Computed values

Crystal	Space group	System	Functional	Remark	Result
amorphous Si3N4 with 4.3×10¹⁴ cm⁻² NH2 and 4.3×10¹⁴ cm⁻² NH	-	reaction NH2* + iPrOH → OiPr* + NH3 (iPrOH = isopropanol), surface cell area 1.16 nm²	r2SCAN+rVV10	this method missed its lab check on barriers; its edge-sharing tetrahedra may be unusually reactive; one patch of a glass that a learned potential made; the slab has a lower form	activation barrier (from the adsorbed state) 1.63 eV; transition-state energy (relative to the separated reactants) 0.71 eV
wurtzite-phase AlN in which 12.5% of the cations are replaced by magnesium and 12.5% by hafnium, with the substituents filling neighboring basal cation layers one by one	-	Al36Mg6Hf6N48 supercell, cell shape and volume relaxed to zero stress	r2SCAN+rVV10	this method missed its lab check	electromechanical coupling kt² 5.9 %
gas-phase dissociation GeMeBr → GeMe + Br	-	-	ωB97M-V//ωB97X-D3(BJ)	not checked against measurements	bond dissociation energy at 0 K 3.50 eV
Ru(0001), with a quarter layer of O in hcp hollows (2×2)	-	C atom (in C4H10Ga; bonded to 2 H, C and Ga; one of 2 alike) of reacted GaEt3 (split into C4H10Ga (on Ru) and C2H5 (on Ru)), coverage 0.99 per nm²	r2SCAN on r2SCAN+rVV10 geometries	other products may be lower	Bader charge of C (ground state) -0.31 e; Bader charge of C (with the core hole, counting its charge) -1.16 e; adsorbate's gain of Bader electrons with the core hole (which overstates the charge transfer) 0.63
adsorbate-free Cu(111)	-	surface Cu atom (bonded to 9 Cu, and to 2 Al of the adsorbate; 0.1 Å above the adsorbate-free surface's top heavy atom) beside reacted Al2Cl6 (split into Al2Cl5 (on Cu) and Cl (on Cu)), surface coverage 1.14 nm⁻²	PBEsol ΔSCF on r2SCAN+rVV10 geometries	its lab check passed, but had no case like this; other products may be lower	core-level Cu 2p3/2 binding energy (from the Fermi level, calibrated to one measured line) 933.21 eV; core-level Cu 2p3/2 binding-energy shift (relative to the substrate's own line) 0.40 eV
diamond cubic silicon	#227	Rh interstitial, spin magnetic moments of 2 and 1 μB in charge states +1 and 0, respectively	DD-r2SCAN + one-dimensional multiphonon theory with HSE06 coupling	from an extrapolated curve; such values missed their lab check badly, and real capture can be far faster	direct multiphonon capture cross-section at 300 K (hole capture at charge 0) 9.1e-15 cm²
surface dissociation step AlBr2* + * → AlBr* + Br* on Al/Sc-terminated Al3Sc(111)	-	-	rev-vdW-DF2	-	Al-Br distance in the transition state (breaking bond) 3.17 Å; magnitude of the transition state's imaginary frequency (rigid slab) 61 cm-1; net Bader charge on the adsorbate in the transition state -0.73 e; zero-point correction to the forward barrier -0.01 eV
rhombohedral indium gallium zinc oxide (ZnInGaO4)	#160	B atom occupying an O lattice site, site 3a, first coordination shell 3 × Ga, average site–Ga distance 1.91 Å	r2SCAN with HSE06 band edges	an unsure finite-size correction; such peaks were too low in GaN	emission peak if radiative (electron capture at charge +5) 0.83 eV
Fe_5 on clean monoclinic HfO2(-111)	-	lowest total energy among the structures sampled, no cluster-surface reaction	rev-vdW-DF2	the same calculation in r2SCAN+rVV10 missed its lab check	energy per atom relative to the bulk metal 1.72 eV; binding energy per atom against free atoms (positive if bound) 3.31 eV; energy to split into adsorbed clusters of 3 and 2 atoms 2.52 eV
the Σ29 (520)[001] symmetric tilt grain boundary in CsCl-type IrAl	-	-	r2SCAN + Landauer transport	this method missed its lab check on pure metals' clean boundaries; may not be converged	specific resistance 10.4 fΩ m²; mean electron reflection probability 76.7 %; Landauer conductance per area 0.07341 ×10¹⁵ S/m²
interstitial O in amorphous Ga-Zn oxide (Ga:Zn = 5:1)	-	at a site where it rests at charge 0 as a peroxide ion, with O bonded to Ga at 2.06 Å, Ga at 2.07 Å, and O bonded to Ga at 1.93 Å, Ga at 2.06 Å	DFT-HSE06	a learned potential made the glass; not checked against measurements, and a related check on crystals missed; one site in one model	transition level above valence band (0/-2) 1.71 eV
Si-rich hydrogenated amorphous silicon nitride (a-SiN:H, 13 at.% H, Si52N56H16 supercell)	-	reaction Si-N + NH3 → Si-NH2 + H-N of one molecule with one Si-N bond, at one 1.78 Å bond picked as typical, with the attacked Si bonded to 3 N and 1 Si, and the leaving N to 3 Si at angles of 116° and 122° to the bond	rev-vdW-DF2 on r2SCAN+rVV10 geometries	barely checked against measurements; the glass is a bond-switching model; probably about 0.2 eV too low, to judge by coupled cluster on molecules; the attacked bond doesn't fully break	transition-state energy (relative to the free gas and the empty glass) 2.01 eV; activation barrier (from the molecule's lowest state beside the bond) 2.57 eV
amorphous In-Ga-Zn-O (In:Ga:Zn = 1:3:2)	-	O atom (bonded to 2 Ga and 1 Zn at 1.81 to 2.05 Å), defect-free quenched configuration #2	HSE06 on r2SCAN geometries	such values missed their lab check; a learned potential made the glass; the sign means little, as η is near 1	quadrupole coupling C_Q of ¹⁷O 4.40 MHz
bare Si0.5Ge0.5(100), with buckled dimers (p(2×2))	-	recoil ejection of Ge from the surface, kick 25° from the outward normal at a random open azimuth to the Ge atom, which has 2 Ge-Ge and 1 Ge-Si bonds to the surface and is outermost, 1.22 nm² cell at 0 K, one trajectory after a recoil of 6.7 eV	r2SCAN molecular dynamics	-	kinetic energy of the Ge along the normal (at 13.9 fs) 4.80 eV; kinetic energy of the Ge along the normal (at 28.49 fs) 3.41 eV; kinetic energy of the Ge along the normal (at 49.69 fs) 1.86 eV; kinetic energy of the Ge along the normal (at 76.74 fs) 0.98 eV; kinetic energy of the Ge along the normal (at 108.53 fs) 0.53 eV; kinetic energy of the Ge along the normal (at 160.21 fs) 0.27 eV
β-ZrF4(100) with one added ZrF4 unit	-	added Zr atom (originally bonded to 6 F) carrying 2 NMe2 (the surface has 2 F fewer), 1.54 nm² cell	r2SCAN+rVV10	a state may be metastable	Bader charge of the Zr atom 2.54 e; total Bader charge of the ligands -0.86 e; outward displacement of the Zr atom 0.07 Å; length of the Zr atom's shortest bond to the surface 2.18 Å; number of the Zr atom's remaining bonds to the surface 4
amorphous SiO2 with 4.1 OH per nm²	-	reaction O-H* + SnCl4 → O-SnCl3* + HCl, 1.45 nm² cell, gas at 10 Pa	transition-state theory on rev-vdW-DF2//r2SCAN+rVV10	this method missed its lab check on sticking probabilities; a lower path may exist; one patch of a glass that a learned potential made; the slab has a lower form	log10 of the net rate per site in s⁻¹, ignoring competing reactions (150 °C) -1.6; log10 of the net rate per site in s⁻¹, ignoring competing reactions (250 °C) -1.4; log10 of the net rate per site in s⁻¹, ignoring competing reactions (350 °C) -1.2; log10 of the net rate per site in s⁻¹, ignoring competing reactions (450 °C) -1.1
epitaxial Nb strained to the in-plane lattice of V(100)	-	3-ML overlayer	r2SCAN+rVV10	the slab's magnetism may be an artefact	work function 4.41 eV; shortest distance from the first layer to substrate V 2.53 Å; Bader charge per atom of the first layer -0.10 e; magnitude of the top layer's Hirshfeld spin moment per atom 0.00 μB; top layer's d-band centre relative to the Fermi level 0.71 eV
fluorine substituting for oxygen in amorphous indium zinc oxide with In:Zn = 2:1	-	EF = EC, relative to ½F2 and ½O2, O site with In neighbors at 2.05, 2.10, 2.20 and 2.34 Å in the pristine host	DFT-r2SCAN	a learned potential made the glass; not checked against measurements; one site in one model	formation energy (charge +1) -2.33 eV
3R-molybdenum disulfide	#160	Fe interstitial	DFT-HSE06	a lower state may be missing; less sure for a partly filled d or f shell; this method missed its lab check	transition level above valence band (+2/+1) 0.39 eV; transition level below conduction band (+2/+1) 0.94 eV
B3 aluminum arsenide	-	H interstitial, lowest-energy configuration for each charge state	DD-r2SCAN	not checked against measurements	lowest principal value of the elastic dipole (positive if it expands the crystal) (charge +1, Fermi level at the valence band top) 4.0 eV; middle principal value of the elastic dipole (positive if it expands the crystal) (charge +1, Fermi level at the valence band top) 4.0 eV; highest principal value of the elastic dipole (positive if it expands the crystal) (charge +1, Fermi level at the valence band top) 7.3 eV
CH3N* → CH2N* + H* on the Si-terminated NiSi2(111) surface	-	-	rev-vdW-DF2	this method missed its lab check	activation barrier from the adsorbed reactant 0.57 eV
the (10-13)[1-210] symmetric tilt grain boundary in AlB2-type TiB2	-	-	LDA + Landauer transport	the same calculation in r2SCAN missed its lab check on pure metals' clean boundaries; its magnetic state is unsure	specific resistance of one spin channel alone (spin up) 7.61 fΩ m²; specific resistance of one spin channel alone (spin down) 7.61 fΩ m²
gaseous Sn(GeH3)Cl3⁺	-	doublet, cation of: trichloro(germyl)tin	ωB97X-D3(BJ)	-	Sn-Ge distance 2.842 Å; Sn-Cl distance (center to ligand) 2.252 Å; Cl-Sn-Cl angle 116 degrees; smallest Cl-Sn-Ge angle 101 degrees; largest Cl-Sn-Ge angle 102 degrees
transformation of HF plus GeF3(SiH3) into GeF4 plus SiH4 under aqueous conditions	-	undissociated species, c = 1 mol/L, pure H2O as implicit solvent only	r2SCAN-D4/SMD//B3LYP-D4	checked against only a few measurements; the continuum hydrates HF too weakly	Gibbs energy of reaction at 25 °C 4.1 kJ/mol